First-principles data

Calculations on the (110) surface of chalcopyrite MgSiP2 in I-42d (4.1 Å film) with MACE-MPA-0 (machine-learned potential) yield a surface energy γ of 0.75 J/m2.

Calculations on a (110)-oriented tetragonal niobium tungsten chromium phosphide NbW2CrP2 surface in No. 99 (9.0 Å film) with r²SCAN (remark: doubtful) yield an average DOS within approximately ±0.2 eV of the Fermi level of 0.591 states/eV per atom.